ordered MgS<sub>0.2</sub>Te<sub>0.8</sub> in #119 | LMBJ | conduction-band effective mass 0.31 mₑ
Sc<sub>3</sub>AlO<sub>6</sub> in #12, neutral V<sub>Sc</sub> (6-fold site), supercell of 40 atoms | HISS | computed maximum gap around the Fermi energy 3.142 eV | computed energy separation between the highest filled and lowest empty states 0.000 eV | total spin moment m<sub>s</sub> of the cell 3 μB | largest local spin magnetic moment μ<sub>spin</sub> 0.742 μB
Ta<sub>2</sub>Se in #129 | HSE06+D3(BJ) | electronic DOS in a window of about ±0.4 eV centered on the Fermi energy 0.497 states/eV per atom
Ta<sub>2</sub>Ni<sub>3</sub>Al in #194 | LDA | electronic DOS in a window of about ±0.4 eV centered on the Fermi energy 1.173 states/eV per atom
MoVTe4 in P-3m1, neutral Mo-on-Te antisite (site 3 of 4), 36-atom cell | r²SCAN (remark: doubtful: the moment doesn't fit the electron count, so bands are partly filled on this k-mesh) | total spin moment m<sub>s</sub> of the cell 4.25 μB | largest local spin magnetic moment μ<sub>spin</sub> 1.944 μB
MnFe<sub>6</sub>Pt<sub>2</sub>Ni in #99 | r²SCAN (remark: doubtful: it includes the strain energy of another functional's geometry) | formation energy 0.0 eV atom⁻¹
V<sub>5</sub>Ge (010) in #65, film thickness 6.1 Å | HSE06 | computed band gap 0.0 eV
Ba<sub>2</sub>AgAuSb<sub>2</sub> in #187 | OFR2 | electronic DOS in a window of about ±0.4 eV centered on the Fermi energy 0.106 states/eV per atom
TiAgIn (100) in #12, film thickness 7.1 Å | HSE12 (remark: doubtful) | spin polarisation near the Fermi level -2.73 %
FeRhNi2 in I4/mmm, (100) surface, 3.6 Å film | HSE12s | WF 4.3 eV
Rb₂InBiI₆ in R3 | PBEsol | direction-averaged hole mass m<sub>h</sub> (harmonic mean) 0.110 mₑ | Voigt–Reuss–Hill shear modulus 4.32 GPa | isotropic Young's modulus in the Voigt–Reuss–Hill (VRH) scheme 11.68 GPa | C11 20.80 GPa | C12 12.34 GPa | C13 11.22 GPa
MgCu<sub>3</sub>Zn<sub>2</sub> (10-10) in #194, film thickness 10.8 Å | PET-OMat-S (machine-learned potential) | surface energy 1.3 J m⁻²
PdAl in #198, Zr<sub>Pd</sub>, substitution level 1/16 | HSE06 (remark: doubtful) | substitution energy E<sub>sub</sub> 2.6 eV
CsTlTeSe<sub>2</sub> (010) in #12, film thickness 8.1 Å | PBEsol+D3(BJ) | ionization energy 3.7 eV
Sr<sub>2</sub>CaAu<sub>2</sub> in #127 | PBEsol | length of lattice vector a 8.090 angstrom | c lattice constant 4.491 angstrom | volumetric mass density 6.884 g/cm³ | mean distance to the closest neighbouring atom 3.127 angstrom | shortest interatomic distance 2.995 angstrom
Sr2CaGa2P4 in P1 | PBEsol | conduction-band effective mass 0.39 mₑ